Relaxed structures from a DFT study of these cases:
- an O vacancy with added H near the interface of orthorhombic HfO2(100) on amorphous SiO2
- an O vacancy near the interface of orthorhombic HfO2(100) on amorphous SiO2

They can include metastable forms and reference structures, such as a clean host or a free molecule. Learned potentials proposed many of the starting structures, and made any amorphous part.

A periodic cell (HHf50O173Si37, charge +3), relaxed in r2SCAN:
261
Lattice="11.2608 0 0 0.0512 11.2991 0 0 0 25.829" pbc="T T T"
O 6.675 1.08 0.09
O 2.828 6.021 0.09
O 9.238 1.885 0.239
O 4.891 7.673 0.204
O 0.29 6.75 0.27
O 7.198 8.845 0.255
O 2.405 10.915 0.344
O 4.829 4.125 0.369
Hf 1.057 4.939 0.843
Hf 2.393 1.824 0.881
Hf 9.052 4.091 0.867
Hf 3.507 9.291 1.026
Hf 11.214 8.573 1.108
Hf 4.582 5.868 1.187
Hf 6.772 10.695 1.195
Hf 5.862 2.773 1.279
Hf 8.165 7.372 1.347
Hf 10.404 0.605 1.369
O 8.726 10.686 1.718
O 4.209 1.583 1.751
O 10.842 3.676 1.78
O 6.511 6.175 1.826
O 1.814 8.402 1.836
O 0.921 1.083 2.406
O 7.654 3.311 2.359
O 2.002 3.381 2.39
O 5.319 10.044 2.378
O 8.83 5.576 2.533
O 9.872 7.894 2.498
O 3.212 5.559 2.584
O 10.983 10.179 2.623
O 6.455 1.011 2.68
O 4.109 7.9 2.662
O 0.697 6.09 2.9
O 5.282 3.955 2.999
O 7.466 8.581 2.996
O 3.002 10.669 2.978
O 9.748 1.61 3.075
Hf 4.582 0.496 3.537
Hf 0.245 2.829 3.529
Hf 2.354 7.27 3.522
Hf 7.008 5.08 3.555
Hf 9.208 9.659 3.625
Hf 7.906 1.807 3.94
Hf 3.405 4.035 3.909
Hf 10.235 6.274 3.934
Hf 5.611 8.548 3.924
Hf 1.248 10.832 3.906
O 3.467 1.939 4.422
O 10.28 4.216 4.469
O 5.796 6.47 4.455
O 1.243 8.743 4.457
O 8.053 11.051 4.489
O 0.5 1.277 4.972
O 7.263 3.557 5.007
O 2.734 5.787 5.031
O 9.517 8.075 5.002
O 5.029 10.312 4.994
O 1.654 3.522 5.157
O 8.407 5.815 5.185
O 10.642 10.343 5.194
O 6.141 1.294 5.274
O 3.981 8.027 5.337
O 9.101 2.022 5.723
O 4.647 4.222 5.67
O 0.152 6.511 5.671
O 6.921 8.799 5.68
O 2.445 11.026 5.696
Hf 2.299 1.776 6.189
Hf 9.058 4.07 6.196
Hf 4.577 6.244 6.175
Hf 11.29 8.613 6.158
Hf 6.832 10.85 6.205
Hf 10.315 0.633 6.517
Hf 1.332 5.093 6.515
Hf 8.09 7.414 6.527
Hf 5.857 2.861 6.58
Hf 3.646 9.645 6.582
O 10.875 3.946 7.092
O 6.365 6.286 7.147
O 1.871 8.518 7.053
O 8.634 10.799 7.141
O 4.111 1.783 7.159
O 0.807 1.152 7.532
O 3.108 5.649 7.594
O 9.846 7.956 7.607
O 5.406 10.218 7.616
O 7.61 3.462 7.685
O 8.747 5.69 7.822
O 11.008 10.179 7.764
O 6.501 1.189 7.93
O 1.973 3.386 7.853
O 4.166 8.05 8.085
O 0.698 6.205 8.28
O 3.061 10.833 8.336
O 9.73 1.751 8.391
O 5.261 4.021 8.368
O 7.502 8.568 8.362
Hf 2.321 7.392 8.679
Hf 0.145 2.909 8.826
Hf 6.961 5.213 8.838
Hf 9.206 9.74 8.826
Hf 4.723 0.649 8.871
Hf 1.207 10.865 9.061
Hf 3.431 4.037 9.167
Hf 10.131 6.458 9.157
Hf 7.905 1.931 9.291
Hf 5.733 8.726 9.267
O 1.28 8.784 9.662
O 10.327 4.397 9.804
O 5.716 6.627 9.771
O 3.54 1.995 9.903
O 8.214 11.224 9.93
O 0.67 1.321 10.036
O 2.805 5.895 10.179
O 9.574 8.175 10.224
O 5.164 10.463 10.207
O 10.682 10.418 10.309
O 7.31 3.74 10.383
O 8.365 5.999 10.417
O 1.649 3.624 10.519
O 6.19 1.488 10.611
O 4.635 4.231 10.995
O 0.114 6.598 11.02
O 9.186 2.259 11.093
O 6.94 8.903 11.063
O 2.198 10.954 11.054
O 3.966 8.238 11.167
Hf 2.201 1.652 11.399
Hf 9.083 4.296 11.443
Hf 4.579 6.21 11.354
H 2.971 8.075 11.351
Hf 0.097 8.73 11.395
Hf 6.722 10.938 11.636
Hf 9.978 0.48 11.651
Hf 1.382 5.266 11.652
Hf 8.157 7.536 11.926
Hf 6.029 3.033 12.065
O 1.819 8.457 12.285
O 6.238 6.215 12.42
O 0.352 1.632 12.522
Hf 3.208 9.922 12.483
O 8.456 11.098 12.541
O 10.985 4.221 12.553
O 2.901 6.069 12.835
O 9.833 8.246 12.835
O 3.45 0.841 12.923
O 10.966 10.372 12.911
O 8.83 5.763 12.963
O 6.094 1.258 13.093
O 5.19 10.318 13.132
O 2.005 3.466 13.201
O 7.709 3.646 13.187
Si 0.397 2.99 13.372
O 4.613 3.415 13.477
O 7.255 8.044 13.712
Si 4.834 0.516 13.803
Si 6.237 6.863 13.967
Si 10.261 9.348 13.991
Si 8.128 4.919 14.194
Si 3.281 3.576 14.339
O 4.699 7.173 14.326
Si 3.252 6.446 14.438
O 2.668 9.878 14.365
O 11.15 2.771 14.82
O 6.806 5.625 14.835
O 0.242 8.733 14.791
O 3.202 4.989 15.107
O 9.096 9.638 15.057
O 2.317 7.405 15.274
Si 1.76 8.93 15.304
O 4.745 0.715 15.401
O 2.882 2.426 15.39
O 9.152 4.84 15.421
O 0.36 0.329 15.927
Si 11.094 1.84 16.149
Si 4.072 1.877 16.365
O 9.476 7.356 16.35
O 9.523 1.729 16.465
O 5.052 3.17 16.511
Si 9.087 8.936 16.55
Si 9.53 5.78 16.731
O 1.632 9.52 16.808
O 0.645 2.703 17.241
O 10.948 5.167 17.211
Si 0.411 10.534 17.164
O 7.491 3.068 17.308
O 7.643 9.089 17.296
O 10.267 9.726 17.343
O 3.584 1.449 17.842
Si 8.75 2.209 17.8
Si 6.033 3.564 17.751
O 8.576 5.536 17.98
Si 11.168 3.837 18.139
O 6.062 5.133 18.159
O 0.557 0.159 18.472
O 8.267 0.893 18.572
O 9.782 3.138 18.646
Si 7.002 8.877 18.805
O 5.551 2.677 19.009
Si 7.338 5.793 18.961
O 5.394 8.982 19.099
O 7.326 7.365 19.229
Si 4.199 1.849 19.324
O 0.823 4.221 19.38
O 1.304 6.856 19.628
O 7.705 9.944 19.781
Si 8.421 0.047 19.934
O 0.648 9.373 19.851
Si 0.272 10.923 19.968
O 4.599 0.499 20.08
O 9.991 11.065 20.315
O 3.292 2.695 20.378
O 7.521 5.063 20.386
Si 1.22 5.413 20.364
O 3.083 8.687 20.436
Si 1.539 8.215 20.484
Si 4.688 8.75 20.563
O 2.68 5.154 20.977
O 1.034 0.454 21.064
O 7.843 0.953 21.109
O 5.128 4.365 21.135
O 5.218 7.402 21.292
Si 3.618 3.935 21.408
O 0.173 5.509 21.6
O 5.127 9.895 21.633
Si 4.672 0.147 21.667
Si 6.619 4.632 21.659
O 0.942 7.983 21.984
Si 7.19 1.682 22.35
O 7.239 3.281 22.264
O 3.262 0.337 22.377
Si 1.703 0.647 22.501
O 5.688 1.107 22.481
Si 0.388 6.647 22.734
O 6.506 5.768 22.815
Si 5.465 7.01 22.841
O 3.457 3.679 23.01
O 1.45 2.137 23.087
O 4.073 6.701 23.602
O 10.292 6.758 23.601
O 1.176 10.887 23.6
O 8.056 1.351 23.694
O 6.16 8.215 23.705
O 1.564 6.268 23.768
Si 2.564 2.841 24.063
Si 2.783 6.972 24.569
O 3.345 1.732 24.928
O 2.612 8.494 25.106
Si 7.879 1.901 25.173
Si 10.099 6.423 25.18
Si 5.834 8.688 25.188
Si 1.106 11.069 25.177
O 1.879 3.563 25.419
O 10.602 4.763 25.424
O 7.392 3.405 25.544
O 5.165 10.114 25.581
O 0.565 1.242 25.713
O 8.565 5.874 25.762
O 9.599 7.973 25.782
O 11.113 10.241 25.82

A periodic cell (HHf50O173Si37, net moment 1 μB), relaxed in r2SCAN:
261
Lattice="11.2608 0 0 0.0512 11.2991 0 0 0 25.829" pbc="T T T"
O 11.157 10.236 0.029
O 6.709 1.086 0.132
O 2.871 6.023 0.149
O 4.933 7.653 0.207
O 9.276 1.911 0.286
O 0.344 6.773 0.31
O 7.24 8.853 0.262
O 4.861 4.149 0.408
O 2.447 10.926 0.376
Hf 2.407 1.848 0.94
Hf 9.079 4.12 0.942
Hf 1.094 4.967 0.953
Hf 3.549 9.307 1.079
Hf 11.257 8.584 1.177
Hf 6.813 10.698 1.246
Hf 5.881 2.798 1.342
Hf 4.621 5.884 1.273
Hf 10.429 0.623 1.43
Hf 8.201 7.388 1.394
O 8.763 10.712 1.739
O 4.231 1.598 1.769
O 10.872 3.688 1.83
O 6.56 6.19 1.859
O 1.858 8.424 1.878
O 0.958 1.095 2.441
O 7.679 3.322 2.405
O 2.026 3.398 2.425
O 5.324 10.054 2.381
O 9.901 7.906 2.541
O 3.221 5.569 2.643
O 8.868 5.592 2.561
O 4.16 7.882 2.631
O 6.471 1.018 2.715
O 11.004 10.197 2.665
O 0.729 6.108 2.93
O 5.302 3.993 3.023
O 7.491 8.635 2.984
O 3.026 10.674 3.005
O 9.775 1.624 3.11
Hf 4.601 0.514 3.59
Hf 0.274 2.846 3.603
Hf 7.043 5.101 3.628
Hf 2.428 7.303 3.601
Hf 9.251 9.665 3.7
Hf 5.644 8.563 3.946
Hf 7.928 1.815 4.008
Hf 3.433 4.062 4.003
Hf 10.278 6.283 4.002
Hf 1.27 10.843 3.967
O 3.494 1.965 4.444
O 10.309 4.224 4.505
O 5.808 6.499 4.46
O 1.256 8.752 4.488
O 8.079 11.058 4.514
O 0.516 1.292 5.007
O 7.28 3.564 5.039
O 9.541 8.082 5.032
O 5.056 10.32 4.997
O 2.746 5.807 5.095
O 1.679 3.541 5.202
O 8.443 5.813 5.185
O 3.926 8.055 5.221
O 10.684 10.347 5.249
O 6.168 1.296 5.304
O 9.134 2.025 5.75
O 4.666 4.248 5.71
O 0.182 6.515 5.713
O 6.929 8.792 5.667
O 2.467 11.049 5.699
Hf 4.57 6.329 6.249
Hf 0.081 8.608 6.247
Hf 2.304 1.8 6.258
Hf 9.075 4.081 6.275
Hf 6.848 10.854 6.262
Hf 10.328 0.639 6.602
Hf 5.851 2.872 6.644
Hf 1.366 5.117 6.634
Hf 8.105 7.407 6.571
Hf 3.649 9.647 6.585
O 10.906 3.961 7.146
O 6.411 6.211 7.091
O 1.914 8.526 7.128
O 4.125 1.738 7.167
O 8.656 10.791 7.159
O 0.844 1.135 7.573
O 9.886 7.932 7.611
O 5.405 10.203 7.611
O 7.625 3.426 7.695
O 3.155 5.64 7.655
O 8.757 5.671 7.806
O 4.278 7.938 7.808
O 11.016 10.174 7.819
O 1.999 3.378 7.894
O 6.514 1.153 7.954
O 0.777 6.24 8.34
O 7.524 8.543 8.303
O 3.079 10.784 8.335
O 9.751 1.743 8.418
O 5.256 3.944 8.405
Hf 2.506 7.392 8.829
Hf 4.732 0.643 8.924
Hf 0.192 2.897 8.923
Hf 6.936 5.196 8.882
Hf 9.232 9.71 8.88
Hf 1.237 10.809 9.138
Hf 10.172 6.414 9.166
Hf 5.719 8.668 9.226
Hf 7.918 1.913 9.343
Hf 3.432 4.022 9.308
O 5.681 6.575 9.652
O 1.278 8.742 9.703
O 10.262 4.331 9.797
O 3.555 1.98 9.958
O 8.284 11.215 9.961
O 0.633 1.244 10.076
O 2.759 5.799 10.21
O 9.543 8.143 10.182
O 5.158 10.42 10.19
O 7.281 3.695 10.385
O 8.372 5.954 10.366
O 3.876 8.17 10.437
O 10.729 10.321 10.396
O 6.174 1.431 10.611
O 1.605 3.561 10.577
O 6.961 8.915 10.924
O 4.65 4.28 11.041
O 11.232 6.555 11.009
O 2.371 10.912 11.006
O 9.121 2.201 11.162
Hf 4.441 6.373 11.405
Hf 2.172 1.607 11.457
Hf 9.024 4.272 11.469
Hf 0.267 8.593 11.49
Hf 9.94 0.39 11.675
Hf 6.664 10.898 11.664
Hf 1.295 5.343 11.83
Hf 8.221 7.551 11.784
Hf 3.292 9.357 12.021
Hf 5.897 3.04 12.088
O 6.36 6.363 12.118
O 10.825 4.046 12.495
O 0.295 1.51 12.568
O 8.411 11.021 12.571
O 9.869 8.202 12.83
O 3.122 5.691 12.869
O 3.328 1.034 13.037
O 8.756 5.815 12.958
O 10.984 10.348 13.021
O 5.011 10.359 13.01
O 6.013 1.236 13.097
O 4.583 7.75 13.102
O 1.896 3.326 13.245
O 7.446 3.807 13.205
Si 0.289 2.907 13.36
Si 6.077 7.248 13.513
O 7.26 8.298 13.487
O 4.549 3.392 13.589
Si 4.695 0.509 13.736
O 0.866 5.937 13.756
Si 10.257 9.273 13.994
Si 7.785 5.168 14.109
O 2.533 9.886 14.195
H 2.098 10.755 14.155
Si 2.358 6.106 14.3
Si 3.162 3.512 14.367
O 6.457 6.038 14.578
O 11.002 2.693 14.821
O 0.241 8.609 14.815
O 2.621 7.467 15.143
O 9.135 9.599 15.109
O 2.899 4.878 15.208
Si 1.772 8.823 15.233
O 4.687 0.635 15.378
O 2.825 2.356 15.467
O 8.66 4.991 15.456
O 0.421 0.291 15.93
Si 11.056 1.775 16.141
Si 4.068 1.812 16.344
O 9.458 7.356 16.448
O 5.043 3.117 16.507
O 9.512 1.542 16.558
Si 9.134 8.942 16.602
Si 9.372 5.762 16.699
O 1.72 9.47 16.723
O 10.78 5.016 17.014
Si 0.514 10.481 17.145
O 0.579 2.639 17.258
O 7.488 3.051 17.267
O 7.709 9.151 17.387
O 10.361 9.701 17.374
Si 6.028 3.549 17.713
Si 8.688 2.143 17.808
O 3.652 1.38 17.86
Si 11.064 3.806 18.073
O 6.075 5.124 18.12
O 8.613 5.54 18.093
O 0.776 0.045 18.475
O 8.065 0.912 18.63
O 9.722 3.071 18.655
Si 7.027 8.896 18.863
O 5.564 2.716 19.017
Si 7.31 5.785 18.978
O 7.269 7.359 19.243
O 5.42 9.05 19.158
Si 4.243 1.837 19.322
O 0.686 4.314 19.298
O 1.275 6.888 19.654
O 7.763 9.91 19.885
Si 8.403 0.063 19.956
O 0.568 9.362 20.005
Si 0.315 10.939 19.959
O 4.7 0.529 20.128
O 10.025 11.214 20.123
Si 1.165 5.422 20.34
O 3.291 2.661 20.363
O 7.465 5.061 20.406
O 3.073 8.714 20.418
Si 1.537 8.22 20.544
Si 4.679 8.776 20.597
O 2.633 5.101 20.898
O 1.009 0.468 21.105
O 7.908 0.903 21.216
O 5.082 4.362 21.165
O 5.2 7.422 21.319
Si 3.572 3.908 21.401
O 0.178 5.506 21.627
Si 4.683 0.174 21.714
Si 6.576 4.621 21.679
O 5.074 9.905 21.697
O 1.027 7.94 22.059
O 7.213 3.268 22.261
O 3.257 0.423 22.362
Si 7.216 1.673 22.415
Si 1.69 0.677 22.54
O 5.722 1.079 22.557
O 6.489 5.764 22.825
Si 0.437 6.608 22.795
Si 5.462 7.019 22.871
O 3.392 3.681 23.001
O 1.403 2.159 23.125
O 4.074 6.697 23.617
O 10.34 6.75 23.649
O 1.214 10.899 23.64
O 6.176 8.218 23.719
O 8.094 1.399 23.753
O 1.608 6.212 23.82
Si 2.527 2.862 24.108
Si 2.81 6.962 24.631
O 3.323 1.744 24.937
O 2.639 8.49 25.129
Si 7.909 1.926 25.245
Si 10.145 6.433 25.242
Si 5.868 8.687 25.218
Si 1.142 11.077 25.228
O 1.886 3.587 25.469
O 10.642 4.786 25.497
O 7.418 3.427 25.596
O 5.196 10.113 25.596
O 0.589 1.248 25.747
O 8.598 5.89 25.79
O 9.646 7.983 25.824

A periodic cell (HHf50O173Si37, net moment 1 μB), relaxed in r2SCAN:
261
Lattice="11.2608 0 0 0.0512 11.2991 0 0 0 25.829" pbc="T T T"
O 11.156 10.232 0.024
O 6.704 1.084 0.13
O 2.866 6.019 0.159
O 4.927 7.648 0.205
O 9.27 1.911 0.288
O 0.336 6.769 0.317
O 7.233 8.847 0.256
O 4.854 4.146 0.411
O 2.444 10.923 0.375
Hf 2.403 1.847 0.937
Hf 9.073 4.12 0.942
Hf 1.086 4.962 0.949
Hf 3.544 9.304 1.08
Hf 11.254 8.584 1.176
Hf 6.809 10.694 1.241
Hf 5.877 2.796 1.344
Hf 4.617 5.881 1.277
Hf 10.426 0.62 1.426
Hf 8.198 7.388 1.395
O 8.759 10.708 1.734
O 4.227 1.595 1.764
O 10.866 3.687 1.83
O 6.556 6.189 1.862
O 1.854 8.422 1.882
O 0.955 1.094 2.437
O 7.676 3.321 2.406
O 2.022 3.4 2.421
O 5.321 10.052 2.377
O 9.899 7.904 2.542
O 8.863 5.592 2.563
O 4.157 7.881 2.632
O 6.468 1.015 2.712
O 3.226 5.569 2.655
O 11.001 10.195 2.663
O 0.728 6.104 2.937
O 5.299 3.988 3.026
O 7.488 8.633 2.983
O 3.022 10.671 3.003
O 9.772 1.62 3.107
Hf 4.598 0.512 3.586
Hf 0.271 2.845 3.601
Hf 7.04 5.099 3.631
Hf 2.425 7.3 3.604
Hf 9.249 9.662 3.7
Hf 5.641 8.56 3.945
Hf 7.925 1.812 4.004
Hf 3.429 4.061 4.007
Hf 10.275 6.28 4.005
Hf 1.267 10.841 3.965
O 3.487 1.963 4.439
O 10.302 4.22 4.503
O 5.806 6.496 4.465
O 1.254 8.75 4.492
O 8.075 11.056 4.511
O 0.512 1.29 5.003
O 7.276 3.561 5.04
O 9.538 8.08 5.035
O 5.053 10.317 4.991
O 2.742 5.808 5.106
O 1.674 3.542 5.202
O 8.439 5.81 5.191
O 3.926 8.052 5.224
O 10.681 10.344 5.244
O 6.164 1.295 5.299
O 9.128 2.022 5.747
O 4.661 4.248 5.715
O 0.176 6.511 5.721
O 6.926 8.789 5.669
O 2.463 11.047 5.698
Hf 0.079 8.605 6.249
Hf 2.3 1.798 6.255
Hf 9.072 4.077 6.274
Hf 4.565 6.328 6.254
Hf 6.841 10.852 6.259
Hf 10.323 0.633 6.596
Hf 5.85 2.868 6.64
Hf 1.366 5.118 6.642
Hf 8.099 7.405 6.576
Hf 3.644 9.645 6.584
O 10.901 3.962 7.144
O 6.405 6.21 7.101
O 1.915 8.514 7.129
O 4.123 1.737 7.155
O 8.651 10.781 7.154
O 0.837 1.133 7.567
O 9.881 7.928 7.615
O 5.399 10.201 7.6
O 7.62 3.427 7.697
O 3.157 5.639 7.671
O 8.753 5.668 7.812
O 4.278 7.939 7.817
O 11.012 10.171 7.81
O 6.512 1.153 7.949
O 1.994 3.377 7.891
O 7.517 8.533 8.314
O 3.075 10.778 8.335
O 9.74 1.743 8.409
O 5.258 3.936 8.41
O 0.776 6.232 8.355
Hf 2.513 7.401 8.845
Hf 4.727 0.64 8.919
Hf 0.183 2.885 8.912
Hf 6.931 5.194 8.889
Hf 9.222 9.707 8.875
Hf 1.232 10.803 9.137
Hf 10.167 6.403 9.164
Hf 5.706 8.664 9.242
Hf 7.909 1.914 9.342
Hf 3.439 4.016 9.3
O 5.663 6.558 9.673
O 1.252 8.729 9.683
O 10.255 4.32 9.796
O 3.529 1.979 9.927
O 8.278 11.22 9.948
O 0.623 1.239 10.069
O 2.738 5.795 10.227
O 9.554 8.137 10.194
O 5.194 10.425 10.164
O 7.274 3.697 10.392
O 8.368 5.953 10.374
O 10.711 10.326 10.371
O 3.872 8.166 10.473
O 6.156 1.442 10.609
O 1.594 3.567 10.568
O 6.967 8.903 10.937
O 11.209 6.513 11.036
O 2.363 10.904 11.014
O 4.619 4.278 11.055
O 9.123 2.203 11.161
Hf 4.438 6.383 11.419
Hf 2.181 1.577 11.455
Hf 9.022 4.267 11.469
Hf 0.225 8.591 11.461
Hf 9.945 0.39 11.664
Hf 6.666 10.904 11.656
Hf 1.309 5.3 11.765
Hf 8.216 7.545 11.8
Hf 5.886 3.033 12.099
O 6.364 6.35 12.129
Hf 3.186 9.352 12.152
O 10.843 4.068 12.512
O 0.301 1.515 12.566
O 8.424 11.005 12.555
O 3.036 5.693 12.902
O 9.889 8.147 12.869
O 3.439 1.14 12.953
O 8.768 5.801 12.972
O 10.98 10.313 12.97
O 5.059 10.37 12.976
O 6.061 1.248 13.118
O 7.458 3.79 13.2
O 4.576 7.688 13.154
O 1.88 3.375 13.268
Si 0.287 2.901 13.367
Si 6.083 7.216 13.537
O 7.267 8.268 13.513
O 4.572 3.453 13.613
Si 4.724 0.505 13.719
O 0.845 5.939 13.928
Si 10.3 9.262 13.992
O 2.605 9.783 14.036
Si 7.792 5.14 14.113
H 0.225 6.644 14.173
Si 3.173 3.5 14.371
Si 2.447 6.123 14.38
O 6.466 6.002 14.593
O 10.975 2.7 14.821
O 0.303 8.554 14.766
Si 1.869 8.898 15.129
O 9.194 9.597 15.118
O 2.916 4.857 15.243
O 2.615 7.448 15.241
O 4.693 0.632 15.36
O 2.816 2.335 15.447
O 8.682 4.968 15.454
O 0.35 0.299 15.93
Si 11.004 1.775 16.142
Si 4.058 1.794 16.329
O 9.484 7.336 16.413
O 5.011 3.119 16.499
O 9.455 1.571 16.554
Si 9.183 8.928 16.608
O 1.783 9.537 16.627
Si 9.361 5.751 16.707
O 10.768 5.013 17.032
Si 0.562 10.479 17.114
O 0.537 2.624 17.267
O 7.453 3.093 17.263
O 7.76 9.133 17.4
O 10.431 9.652 17.374
Si 5.987 3.575 17.704
O 3.644 1.367 17.847
Si 8.638 2.169 17.808
Si 11.037 3.795 18.088
O 6.038 5.151 18.115
O 8.581 5.558 18.086
O 0.911 11.295 18.467
O 7.99 0.95 18.633
O 9.681 3.083 18.662
Si 7.043 8.9 18.867
O 5.529 2.741 19.008
Si 7.28 5.794 18.978
O 5.43 9.053 19.148
Si 4.225 1.838 19.308
O 0.663 4.3 19.312
O 7.267 7.366 19.27
O 1.243 6.884 19.653
Si 8.401 0.088 19.932
O 7.768 9.929 19.882
Si 0.322 10.935 19.931
O 10.033 11.265 19.991
O 4.704 0.537 20.114
O 0.522 9.354 20.051
Si 1.147 5.418 20.341
O 3.265 2.655 20.351
O 7.439 5.048 20.393
O 3.056 8.711 20.372
Si 1.522 8.215 20.541
Si 4.662 8.773 20.574
O 2.622 5.1 20.884
O 0.977 0.464 21.104
O 7.961 0.902 21.23
O 5.063 4.347 21.165
O 5.172 7.42 21.309
Si 3.551 3.9 21.39
O 0.172 5.497 21.636
Si 4.676 0.174 21.697
Si 6.558 4.611 21.672
O 5.042 9.901 21.68
O 1.058 7.917 22.068
O 3.248 0.446 22.338
O 7.202 3.26 22.253
Si 7.225 1.665 22.41
Si 1.678 0.675 22.53
O 5.737 1.055 22.537
O 6.472 5.763 22.81
Si 0.441 6.598 22.803
Si 5.443 7.017 22.861
O 3.366 3.677 22.991
O 1.381 2.152 23.123
O 4.062 6.691 23.616
O 1.224 10.892 23.636
O 10.341 6.755 23.651
O 6.16 8.215 23.71
O 8.092 1.401 23.755
O 1.6 6.192 23.837
Si 2.508 2.856 24.102
Si 2.803 6.954 24.637
O 3.31 1.74 24.928
O 2.63 8.482 25.133
Si 7.904 1.926 25.246
Si 10.139 6.433 25.243
Si 5.86 8.681 25.212
Si 1.142 11.073 25.224
O 1.875 3.584 25.465
O 10.633 4.784 25.494
O 7.411 3.427 25.599
O 5.19 10.107 25.593
O 0.585 1.243 25.743
O 8.593 5.891 25.791
O 9.642 7.984 25.826
